Calculated properties

Q: What does DFT (PBEsol) give for ZrAu5Ag2 (space group I4/mmm, #139)?
A: The average DOS within approximately ±0.4 eV of the Fermi level is 0.392 states/eV per atom.

Q: What does DFT-LDA give for MgAg5Bi2Se8 (space group I-4m2, #119) (large pair separation)?
A: The average DOS within approximately ±0.4 eV of the Fermi level is 0.525 states/eV per atom.

Task: estimate the GAM result for Y3RhAl3Ge2 (space group P-62m, #189).
Answer: average DOS within approximately ±0.4 eV of the Fermi level 0.351 states/eV per atom

Task: estimate the HISS result for CaAg2Ga2 (space group P4/nmm, #129).
Answer: average DOS within approximately ±0.4 eV of the Fermi level 0.354 states/eV per atom

Q: What does DFT (PBEsol) give for the neutral Ta vacancy (V_Ta) in TaRh2Ni (space group I4/mmm, #139) (simulation box of 32 atoms)?
A: The average DOS within approximately ±0.4 eV of the Fermi level is 1.103 states/eV per atom.

Q: What does hybrid DFT (HSE06) give for TaFeSi (space group Pnma, #62)?
A: The average DOS within approximately ±0.4 eV of the Fermi level is 0.402 states/eV per atom.

Task: estimate the r2SCAN+SOC result for TaNb3Mo4 (space group Pmmm).
Answer: average DOS within approximately ±0.4 eV of the Fermi level 0.690 states/eV per atom

Q: What does DFT (r2SCAN) give for Y substituting for Zr (Y_Zr) (next to 4 Al, 4 Pd and 4 Zr) in Zr3Pd2Al (space group P4/mmm, #123) (1 out of 12)?
A: The average DOS within approximately ±0.4 eV of the Fermi level is 0.871 states/eV per atom.

Q: What does DFT (PBEsol) give for Zr2Co3Si4 (space group P2_1/c, #14)?
A: The average DOS within approximately ±0.4 eV of the Fermi level is 0.557 states/eV per atom.

Q: What does HISS give for a neutral In vacancy (13-fold site) in Ti4WIn3 (space group P4/mmm) (32-atom cell)?
A: The average DOS within approximately ±0.4 eV of the Fermi level is 0.449 states/eV per atom.

Task: estimate the r2SCAN+SOC result for Ag substituting for Ir (14-fold site) in Sc2Ir5P2 (space group P4/mmm) (1 in 20).
Answer: average DOS within approximately ±0.4 eV of the Fermi level 0.309 states/eV per atom

Q: What does DFT (r2SCAN) give for Ta substituting for Zr (Ta_Zr) in ZrCoSi (space group Pnma, #62) (1 out of 8)?
A: The average DOS within approximately ±0.4 eV of the Fermi level is 0.640 states/eV per atom.